Relaxed structures from a DFT study of N on Si's site near the interface of pseudomorphic Si0.75Ge0.25 on Si(001)

They can include metastable forms and reference structures, such as a clean host or a free molecule. Learned potentials proposed many of the starting structures, and made any amorphous part.

A periodic cell (Ge30NSi209, charge +1), relaxed in r2SCAN:
240
Lattice="12.174 0 0 0 12.174 0 0 0 32.9198" pbc="T T T"
Si 7.911 0.607 0.69
Si 11.56 1.862 0.696
Si 3.034 3.041 0.714
Si 6.678 4.295 0.693
Ge 10.341 5.484 0.719
Si 1.825 6.691 0.714
Si 5.465 7.933 0.712
Ge 9.117 9.142 0.718
Ge 0.624 10.316 0.694
Si 4.263 11.574 0.72
Ge 0.007 0.035 2.09
Si 3.651 1.227 2.086
Ge 7.307 2.455 2.086
Si 10.965 3.644 2.11
Si 2.402 4.859 2.068
Si 6.102 6.118 2.062
Si 9.747 7.32 2.127
Si 1.224 8.49 2.113
Si 4.85 9.749 2.093
Si 8.467 10.989 2.09
Ge 4.241 5.515 3.444
Si 7.905 6.726 3.445
Si 1.85 0.631 3.474
Si 5.463 1.818 3.461
Si 9.157 3.047 3.481
Si 0.595 4.293 3.468
Si 11.573 7.916 3.487
Si 3.029 9.154 3.472
Si 6.663 10.372 3.464
Ge 10.298 11.588 3.498
Si 6.081 0.028 4.84
Si 3.603 7.34 4.848
Si 7.288 8.538 4.795
Si 10.963 9.738 4.838
Si 2.452 10.997 4.83
Si 9.716 1.263 4.899
Ge 1.193 2.455 4.884
Ge 4.86 3.645 4.881
Ge 8.525 4.894 4.862
Si 12.169 6.097 4.865
Si 7.88 0.668 6.223
Si 1.81 6.716 6.232
Ge 5.471 7.911 6.208
Ge 9.123 9.109 6.21
Ge 0.601 10.415 6.235
Si 4.249 11.647 6.195
Si 11.514 1.858 6.293
Si 3.017 3.078 6.288
Si 6.694 4.275 6.268
Si 10.371 5.489 6.262
Si 3.643 1.249 7.624
Si 7.296 2.461 7.627
Si 2.414 4.908 7.629
Si 6.071 6.08 7.629
Si 9.709 7.276 7.624
Si 1.188 8.542 7.582
Ge 4.879 9.826 7.591
Ge 8.533 11.009 7.618
Si 12.163 0.072 7.681
Si 10.928 3.682 7.668
Si 1.831 0.7 9.026
Si 5.462 1.877 8.973
Si 9.084 3.076 9.034
Si 0.597 4.302 9.009
Si 4.247 5.485 8.987
Si 7.892 6.676 8.983
Ge 11.536 7.957 9.003
Ge 2.988 9.216 8.974
Si 6.7 10.396 9
Si 10.351 11.62 9.047
Ge 6.12 0.062 10.389
Si 9.71 1.258 10.4
Si 1.267 2.534 10.415
Si 4.864 3.668 10.365
Si 8.43 4.891 10.409
Si 12.166 6.109 10.38
Ge 3.629 7.341 10.364
Ge 7.308 8.541 10.364
Si 10.92 9.787 10.424
Si 2.37 11.032 10.395
Ge 10.303 5.53 11.744
Si 1.789 6.735 11.747
Si 5.461 7.945 11.745
Si 7.923 0.688 11.825
Ge 11.589 1.842 11.753
Si 3.083 3.181 11.81
Si 6.593 4.33 11.809
Si 9.102 9.183 11.797
Si 0.577 10.401 11.765
Ge 4.203 11.677 11.777
Si 9.573 7.313 13.145
Si 1.155 8.528 13.113
Si 3.634 1.342 13.192
Si 7.316 2.541 13.165
Ge 11.06 3.719 13.192
Si 2.701 5.119 13.18
Si 5.746 6.123 13.18
Ge 4.877 9.751 13.183
Si 8.506 11.006 13.166
Si 0 12.173 13.176
N 4.12 5.927 13.963
Si 2.933 9.266 14.418
Si 1.834 0.614 14.505
Si 9.149 3.121 14.541
Si 0.831 4.331 14.502
Si 7.713 6.67 14.514
Ge 11.468 7.918 14.507
Si 10.343 11.57 14.525
Ge 5.446 2.039 14.609
Si 6.702 10.423 14.573
Si 4.064 6.12 15.764
Si 6.058 0.077 15.934
Ge 9.725 1.241 15.911
Ge 1.272 2.446 15.939
Si 8.48 4.898 15.916
Ge 0.022 6.05 15.914
Si 7.293 8.529 15.886
Si 10.932 9.763 15.915
Si 2.423 10.96 15.919
Si 4.836 3.832 16.198
Si 2.016 6.566 17.108
Si 5.453 7.705 17.09
Si 7.894 0.583 17.307
Si 11.578 1.822 17.303
Si 10.324 5.45 17.28
Si 9.122 9.103 17.266
Si 0.609 10.315 17.264
Si 4.269 11.512 17.27
Si 3.071 2.966 17.422
Si 6.776 4.222 17.4
Si 1.336 8.432 18.518
Si 4.848 9.583 18.516
Si 9.764 7.286 18.632
Si 8.517 10.914 18.634
Si 0.009 12.141 18.639
Si 3.669 1.112 18.705
Si 7.343 2.374 18.71
Si 10.951 3.635 18.658
Si 2.437 4.83 18.687
Si 6.144 6.071 18.681
Si 11.647 7.864 19.922
Si 6.669 10.255 19.932
Si 1.82 0.554 20.03
Si 5.492 1.775 20.035
Si 9.159 3.002 20.046
Si 0.598 4.247 20.025
Si 4.287 5.453 20.009
Si 7.957 6.69 20.029
Si 3.066 9.082 19.967
Si 10.353 11.528 19.991
Si 11.005 9.689 21.315
Si 6.092 12.089 21.34
Si 9.764 1.167 21.381
Si 1.224 2.404 21.366
Si 4.881 3.618 21.373
Si 8.538 4.842 21.378
Si 0.008 6.075 21.368
Si 3.669 7.276 21.363
Si 7.321 8.503 21.37
Si 2.448 10.896 21.359
Si 7.919 0.55 22.709
Si 11.582 1.793 22.737
Si 3.049 3.018 22.726
Si 6.707 4.232 22.73
Si 10.36 5.462 22.733
Si 1.84 6.673 22.725
Si 5.493 7.887 22.725
Si 9.169 9.105 22.7
Si 0.622 10.305 22.719
Si 4.27 11.522 22.718
Si 3.663 1.185 24.076
Si 7.312 2.39 24.07
Si 10.969 3.628 24.087
Si 2.441 4.846 24.086
Si 6.096 6.061 24.088
Si 9.747 7.286 24.087
Si 1.226 8.492 24.093
Si 4.882 9.708 24.09
Si 8.552 10.921 24.081
Si 0.021 12.138 24.086
Si 1.84 0.585 25.446
Si 5.486 1.8 25.439
Si 9.135 3.015 25.437
Si 0.616 4.242 25.45
Si 4.266 5.457 25.446
Si 7.92 6.677 25.447
Si 3.052 9.11 25.449
Si 6.714 10.321 25.44
Si 10.365 11.545 25.45
Si 11.571 7.893 25.451
Si 9.75 1.2 26.809
Si 1.227 2.416 26.807
Si 4.876 3.629 26.801
Si 8.524 4.844 26.801
Si 0.003 6.068 26.813
Si 3.657 7.285 26.808
Si 7.313 8.502 26.81
Si 10.966 9.721 26.813
Si 2.447 10.939 26.811
Si 6.099 12.151 26.802
Si 7.917 0.596 28.167
Si 11.573 1.818 28.172
Si 3.051 3.031 28.167
Si 6.696 4.244 28.166
Si 10.346 5.459 28.167
Si 1.83 6.686 28.17
Si 5.482 7.898 28.166
Si 9.135 9.12 28.172
Si 0.618 10.337 28.171
Si 4.27 11.553 28.17
Si 3.658 1.21 29.532
Si 7.303 2.422 29.532
Si 10.96 3.643 29.538
Si 2.44 4.861 29.528
Si 6.082 6.072 29.528
Si 9.736 7.289 29.526
Si 1.225 8.514 29.532
Si 4.877 9.724 29.526
Si 8.524 10.95 29.534
Si 0.009 12.166 29.53
Si 1.83 0.607 30.895
Si 5.476 1.825 30.902
Si 9.125 3.037 30.894
Si 0.616 4.262 30.893
Si 4.257 5.477 30.899
Si 7.903 6.693 30.886
Si 11.563 7.904 30.88
Si 3.055 9.123 30.892
Si 6.692 10.347 30.892
Si 10.352 11.571 30.888
Si 8.496 4.867 32.242
Si 0.019 6.096 32.249
Si 7.274 8.514 32.247
Si 10.951 9.734 32.224
Si 2.471 10.96 32.244
Si 9.741 1.218 32.262
Si 1.22 2.437 32.257
Si 4.857 3.654 32.266
Si 3.649 7.303 32.271
Si 6.084 12.172 32.262

A periodic cell (Ge30NSi209, charge +1), relaxed in r2SCAN:
240
Lattice="12.174 0 0 0 12.174 0 0 0 32.9198" pbc="T T T"
Si 7.912 0.601 0.695
Si 11.559 1.856 0.7
Si 3.034 3.037 0.718
Si 6.678 4.29 0.696
Ge 10.34 5.478 0.723
Si 1.825 6.688 0.717
Si 5.466 7.93 0.713
Ge 9.116 9.136 0.722
Ge 0.624 10.312 0.699
Si 4.264 11.57 0.723
Ge 0.002 0.029 2.099
Si 3.647 1.221 2.093
Ge 7.301 2.446 2.092
Si 10.958 3.635 2.117
Si 2.397 4.854 2.073
Si 6.096 6.112 2.065
Si 9.74 7.311 2.133
Si 1.22 8.485 2.12
Si 4.848 9.744 2.097
Si 8.464 10.981 2.099
Si 1.848 0.62 3.484
Si 5.46 1.803 3.473
Si 9.152 3.031 3.492
Si 0.591 4.28 3.475
Ge 4.239 5.502 3.451
Si 7.898 6.711 3.454
Si 11.568 7.9 3.491
Si 3.028 9.144 3.479
Si 6.659 10.36 3.475
Ge 10.295 11.572 3.511
Si 7.276 8.521 4.806
Si 10.955 9.716 4.849
Si 2.451 10.985 4.842
Si 6.073 0.011 4.857
Si 9.703 1.246 4.913
Ge 1.187 2.443 4.893
Ge 4.853 3.63 4.889
Ge 8.507 4.875 4.873
Si 12.158 6.082 4.874
Si 3.595 7.325 4.853
Si 7.87 0.648 6.248
Si 1.804 6.692 6.239
Ge 5.46 7.889 6.221
Ge 9.112 9.087 6.222
Ge 0.603 10.379 6.24
Si 4.245 11.626 6.222
Si 11.509 1.836 6.302
Si 3.017 3.053 6.301
Si 6.684 4.248 6.292
Si 10.357 5.471 6.27
Si 3.642 1.236 7.649
Si 2.411 4.884 7.633
Si 6.053 6.057 7.643
Si 9.685 7.25 7.637
Si 1.189 8.511 7.599
Ge 4.859 9.794 7.615
Ge 8.509 10.981 7.638
Si 12.152 0.037 7.669
Si 7.271 2.434 7.663
Si 10.904 3.662 7.673
Si 1.826 0.625 9.016
Si 5.452 1.845 9.042
Si 0.593 4.265 9.002
Si 4.237 5.45 9.012
Si 7.869 6.659 9.007
Ge 11.526 7.929 9.006
Ge 2.985 9.155 9.019
Si 6.677 10.363 9.027
Si 10.347 11.591 9.042
Si 9.068 3.061 9.063
Si 9.688 1.223 10.396
Si 1.212 2.457 10.366
Si 4.845 3.662 10.42
Si 8.387 4.878 10.438
Si 12.156 6.07 10.363
Ge 3.636 7.28 10.423
Ge 7.268 8.512 10.401
Si 10.917 9.771 10.418
Si 2.365 10.989 10.415
Ge 6.067 12.172 10.447
Ge 10.302 5.511 11.738
Si 7.907 0.65 11.824
Ge 11.572 1.787 11.761
Si 3.031 3.036 11.776
Si 1.778 6.673 11.787
Si 5.455 7.9 11.84
Si 9.095 9.18 11.78
Si 0.574 10.34 11.774
Si 6.569 4.342 11.904
Ge 4.179 11.527 11.876
Si 2.334 4.834 13.079
Si 9.658 7.343 13.11
Si 1.172 8.504 13.113
Si 3.598 1.252 13.192
Si 7.287 2.497 13.159
Ge 10.938 3.658 13.164
Si 8.484 10.982 13.173
Si 12.164 12.125 13.175
Ge 4.784 9.618 13.338
Si 5.9 6.192 13.364
Si 1.829 0.501 14.531
Si 0.659 4.226 14.547
Si 7.904 6.737 14.525
Ge 11.496 7.928 14.493
Si 10.328 11.554 14.525
Ge 5.418 2 14.575
Si 9.084 3.088 14.56
Si 6.689 10.389 14.588
Si 2.882 8.816 14.687
Si 4.52 6.335 15.437
N 2.979 7.254 15.589
Si 6.054 0.065 15.927
Ge 9.717 1.228 15.916
Ge 1.246 2.37 15.927
Si 8.489 4.909 15.911
Ge 12.131 6.053 15.9
Si 7.42 8.571 15.912
Si 10.971 9.777 15.917
Si 2.442 10.835 15.907
Si 4.791 3.938 15.986
Si 1.925 6.8 16.989
Si 5.657 7.712 17.158
Si 7.884 0.585 17.303
Si 11.559 1.83 17.315
Si 3.082 3.056 17.309
Si 6.724 4.245 17.32
Si 10.307 5.459 17.3
Si 9.2 9.146 17.3
Si 0.609 10.379 17.281
Si 4.26 11.506 17.25
Si 2.498 4.983 18.516
Si 1.28 8.511 18.538
Si 4.886 9.597 18.5
Si 3.68 1.184 18.623
Si 9.774 7.304 18.648
Si 8.531 10.943 18.648
Si 0.001 0.01 18.656
Si 7.33 2.412 18.655
Si 10.969 3.663 18.655
Si 6.206 6.059 18.702
Si 0.667 4.334 19.928
Si 11.639 7.892 19.948
Si 3.08 9.106 19.937
Si 6.683 10.272 19.936
Si 1.847 0.615 19.988
Si 5.494 1.802 19.996
Si 9.155 3.034 20.018
Si 4.302 5.492 19.968
Si 10.356 11.56 20.008
Si 7.994 6.691 20.058
Si 1.254 2.478 21.307
Si 4.882 3.65 21.335
Si 3.676 7.303 21.339
Si 10.999 9.719 21.326
Si 2.468 10.94 21.318
Si 6.097 12.122 21.319
Si 9.759 1.209 21.37
Si 8.563 4.851 21.391
Si 0.034 6.094 21.351
Si 7.326 8.517 21.369
Si 7.92 0.579 22.698
Si 11.604 1.846 22.691
Si 3.063 3.049 22.705
Si 6.707 4.252 22.712
Si 10.392 5.472 22.728
Si 1.857 6.697 22.713
Si 5.495 7.905 22.717
Si 9.17 9.124 22.706
Si 0.643 10.34 22.693
Si 4.278 11.549 22.7
Si 0.032 0.006 24.049
Si 3.667 1.211 24.059
Si 7.31 2.414 24.062
Si 10.987 3.646 24.084
Si 2.454 4.869 24.076
Si 6.099 6.078 24.078
Si 9.76 7.3 24.077
Si 1.238 8.522 24.073
Si 4.885 9.733 24.075
Si 8.55 10.947 24.072
Si 1.845 0.608 25.43
Si 5.488 1.817 25.431
Si 9.142 3.032 25.424
Si 0.632 4.26 25.446
Si 4.276 5.474 25.442
Si 7.93 6.689 25.435
Si 11.585 7.914 25.438
Si 3.06 9.13 25.44
Si 6.716 10.339 25.433
Si 10.377 11.573 25.424
Si 9.753 1.216 26.798
Si 1.234 2.431 26.803
Si 4.88 3.643 26.798
Si 8.53 4.857 26.794
Si 0.011 6.087 26.804
Si 3.662 7.302 26.8
Si 7.318 8.515 26.799
Si 10.973 9.745 26.795
Si 2.447 10.958 26.799
Si 6.097 12.167 26.796
Si 7.921 0.607 28.159
Si 11.577 1.829 28.164
Si 3.057 3.041 28.167
Si 6.702 4.254 28.162
Si 10.353 5.472 28.16
Si 1.837 6.698 28.166
Si 5.489 7.909 28.16
Si 9.143 9.134 28.159
Si 0.622 10.351 28.163
Si 4.271 11.565 28.165
Si 0.009 0.002 29.526
Si 3.659 1.218 29.533
Si 7.305 2.429 29.529
Si 10.962 3.653 29.534
Si 2.442 4.871 29.527
Si 6.084 6.081 29.524
Si 9.739 7.301 29.519
Si 1.225 8.525 29.528
Si 4.877 9.734 29.521
Si 8.525 10.959 29.527
Si 1.831 0.611 30.895
Si 5.48 1.828 30.903
Si 9.128 3.041 30.892
Si 0.618 4.266 30.893
Si 4.26 5.481 30.899
Si 7.907 6.698 30.882
Si 11.566 7.909 30.878
Si 3.056 9.127 30.891
Si 6.695 10.351 30.889
Si 10.354 11.574 30.886
Si 8.494 4.869 32.241
Si 7.273 8.516 32.246
Si 10.949 9.736 32.226
Si 2.469 10.962 32.246
Si 9.74 1.219 32.263
Si 1.217 2.438 32.26
Si 4.856 3.654 32.268
Si 0.016 6.099 32.251
Si 3.648 7.305 32.271
Si 6.084 12.172 32.264

A periodic cell (Ge30NSi209, charge +1), relaxed in r2SCAN:
240
Lattice="12.174 0 0 0 12.174 0 0 0 32.9198" pbc="T T T"
Si 7.914 0.596 0.698
Si 11.563 1.849 0.702
Si 3.036 3.028 0.721
Si 6.679 4.284 0.7
Ge 10.34 5.468 0.725
Si 1.827 6.683 0.717
Si 5.469 7.923 0.713
Ge 9.12 9.133 0.719
Ge 0.629 10.305 0.697
Si 4.271 11.561 0.725
Ge 0.01 0.018 2.099
Si 3.655 1.208 2.094
Ge 7.303 2.438 2.097
Si 10.959 3.623 2.122
Si 2.398 4.846 2.073
Si 6.101 6.105 2.067
Si 9.746 7.306 2.127
Si 1.226 8.478 2.12
Si 4.858 9.733 2.101
Si 8.471 10.974 2.1
Ge 4.244 5.488 3.449
Si 1.861 0.595 3.483
Si 5.466 1.786 3.479
Si 9.154 3.012 3.5
Si 0.594 4.266 3.475
Si 7.91 6.703 3.451
Si 11.575 7.886 3.488
Si 3.04 9.127 3.48
Si 6.675 10.338 3.48
Ge 10.307 11.556 3.512
Si 7.301 8.503 4.821
Si 2.46 10.96 4.848
Si 9.708 1.221 4.924
Ge 1.197 2.421 4.881
Ge 4.857 3.617 4.891
Ge 8.527 4.871 4.869
Si 12.167 6.07 4.875
Si 3.606 7.308 4.857
Si 10.967 9.697 4.85
Si 6.082 12.161 4.86
Si 1.815 6.668 6.239
Ge 5.478 7.865 6.221
Ge 9.146 9.054 6.242
Ge 0.616 10.341 6.245
Si 4.263 11.591 6.226
Si 7.88 0.59 6.261
Si 11.528 1.807 6.291
Si 3.017 3.034 6.297
Si 6.7 4.242 6.27
Si 10.373 5.455 6.277
Si 3.642 1.21 7.633
Si 7.303 2.427 7.624
Si 2.413 4.864 7.642
Si 6.074 6.037 7.648
Si 1.201 8.472 7.613
Ge 4.872 9.758 7.631
Si 12.158 0.003 7.659
Si 10.96 3.645 7.663
Si 9.733 7.23 7.68
Ge 8.508 10.919 7.684
Si 1.823 0.598 8.998
Si 5.488 1.826 8.971
Si 9.126 2.995 8.999
Si 0.609 4.255 9.04
Si 4.249 5.425 8.999
Si 7.891 6.63 9.011
Ge 3.002 9.105 9.025
Ge 11.589 7.864 9.074
Si 6.676 10.259 9.087
Si 10.37 11.533 9.05
Ge 6.112 0.013 10.379
Si 9.733 1.195 10.382
Si 1.246 2.424 10.364
Si 4.864 3.63 10.386
Si 8.491 4.827 10.37
Ge 3.631 7.23 10.45
Si 10.931 9.72 10.447
Si 2.354 10.951 10.38
Si 0.075 6.033 10.505
Ge 7.228 8.386 10.533
Si 3.059 2.99 11.743
Si 6.692 4.212 11.705
Ge 4.216 11.546 11.728
Si 7.946 0.622 11.779
Ge 11.595 1.778 11.755
Ge 10.303 5.5 11.772
Si 9.099 9.127 11.812
Si 0.598 10.296 11.791
Si 1.907 6.576 11.947
Si 5.374 7.661 12.005
Si 3.626 1.192 13.132
Si 7.338 2.486 13.131
Ge 11.024 3.667 13.183
Si 9.525 7.282 13.187
Si 1.207 8.482 13.166
Ge 4.846 9.719 13.172
Si 8.514 10.972 13.167
Si 0.01 12.115 13.167
Si 2.735 4.726 13.292
Si 5.24 6.329 14.065
N 4.297 4.806 14.209
Si 1.823 0.599 14.51
Ge 5.499 1.78 14.49
Si 9.136 3.088 14.536
Si 0.753 4.267 14.525
Ge 11.463 7.906 14.512
Si 6.717 10.338 14.546
Si 10.35 11.553 14.521
Si 7.652 6.632 14.589
Si 2.98 9.206 14.559
Si 4.764 3.749 15.603
Si 3.87 7.466 15.803
Ge 9.714 1.226 15.904
Ge 1.201 2.42 15.925
Si 8.506 4.895 15.91
Ge 0.067 6.08 15.909
Si 7.343 8.557 15.946
Si 10.958 9.773 15.919
Si 2.418 11.013 15.921
Si 6.088 12.14 15.919
Si 6.582 4.33 17.129
Si 3.095 3.114 17.19
Si 2.006 6.719 17.166
Si 7.872 0.616 17.289
Si 11.541 1.83 17.314
Si 10.352 5.483 17.268
Si 5.527 8.043 17.329
Si 9.163 9.163 17.289
Si 0.614 10.372 17.269
Si 4.256 11.593 17.271
Si 12.173 0.01 18.649
Si 3.68 1.285 18.585
Si 7.226 2.5 18.555
Si 10.943 3.672 18.642
Si 2.471 4.905 18.59
Si 6.081 6.131 18.593
Si 9.764 7.32 18.626
Si 1.292 8.524 18.568
Si 4.877 9.822 18.689
Si 8.521 10.983 18.652
Si 9.081 3.076 19.949
Si 11.62 7.921 19.949
Si 1.847 0.657 19.96
Si 5.477 1.86 19.987
Si 0.628 4.295 19.958
Si 4.277 5.507 19.979
Si 7.918 6.711 19.968
Si 3.05 9.162 20.002
Si 6.713 10.389 20.03
Si 10.351 11.584 20.006
Si 9.715 1.254 21.331
Si 1.225 2.47 21.332
Si 8.516 4.891 21.342
Si 0.019 6.107 21.339
Si 7.311 8.532 21.349
Si 10.981 9.743 21.332
Si 2.442 11.003 21.341
Si 6.096 0.045 21.367
Si 4.873 3.684 21.351
Si 3.661 7.327 21.351
Si 7.921 0.637 22.725
Si 11.56 1.86 22.686
Si 3.046 3.069 22.709
Si 6.7 4.282 22.716
Si 10.357 5.495 22.695
Si 1.836 6.716 22.712
Si 5.487 7.929 22.715
Si 9.15 9.135 22.7
Si 0.617 10.379 22.703
Si 4.266 11.592 22.714
Si 12.166 0.031 24.059
Si 3.651 1.242 24.074
Si 7.308 2.459 24.084
Si 10.96 3.674 24.067
Si 2.438 4.89 24.077
Si 6.091 6.104 24.081
Si 9.748 7.314 24.07
Si 1.224 8.548 24.068
Si 4.875 9.759 24.071
Si 8.532 10.968 24.065
Si 1.821 0.63 25.43
Si 5.479 1.842 25.439
Si 9.138 3.062 25.44
Si 0.611 4.278 25.437
Si 4.265 5.492 25.441
Si 7.922 6.707 25.438
Si 11.573 7.929 25.432
Si 3.049 9.149 25.434
Si 6.705 10.36 25.432
Si 10.352 11.583 25.434
Si 6.088 0.011 26.797
Si 9.74 1.232 26.803
Si 1.216 2.451 26.802
Si 4.87 3.664 26.804
Si 8.524 4.881 26.805
Si 0.001 6.103 26.801
Si 3.653 7.319 26.798
Si 7.31 8.533 26.798
Si 10.96 9.754 26.797
Si 2.433 10.975 26.794
Si 7.911 0.619 28.164
Si 11.569 1.839 28.168
Si 3.046 3.054 28.166
Si 6.696 4.267 28.168
Si 10.35 5.487 28.166
Si 1.83 6.708 28.163
Si 5.483 7.92 28.158
Si 9.134 9.143 28.163
Si 0.613 10.358 28.161
Si 4.26 11.576 28.161
Si 0.005 0.008 29.526
Si 3.652 1.227 29.531
Si 7.299 2.438 29.533
Si 10.956 3.661 29.537
Si 2.436 4.88 29.528
Si 6.079 6.092 29.526
Si 9.734 7.31 29.524
Si 1.22 8.532 29.527
Si 4.871 9.743 29.518
Si 8.521 10.967 29.528
Si 1.83 0.612 30.896
Si 5.475 1.831 30.904
Si 9.126 3.043 30.895
Si 0.617 4.268 30.895
Si 4.257 5.483 30.9
Si 7.904 6.701 30.886
Si 11.564 7.911 30.881
Si 3.055 9.129 30.889
Si 6.691 10.354 30.887
Si 10.352 11.577 30.887
Si 8.492 4.868 32.243
Si 7.272 8.518 32.246
Si 10.951 9.738 32.225
Si 2.473 10.961 32.246
Si 9.74 1.219 32.266
Si 1.218 2.438 32.261
Si 4.854 3.655 32.27
Si 0.014 6.098 32.253
Si 3.647 7.306 32.271
Si 6.085 12.172 32.263
